Task: estimate the r²SCAN+rVV10 result for neutral Va_Sb in RuSbP (Pmn2_1, No. 31) (24-atom cell, μi = μi(pure element)).
Answer: formation energy 2.38 eV

Q: What does HSE give for neutral Va_Ba in Ba2AuTe2F2 (P-4m2, No. 115) (28-atom cell, μi = μi(pure element)) (remark: doubtful: it includes the strain energy of another functional's geometry)?
A: The formation energy is 6.01 eV.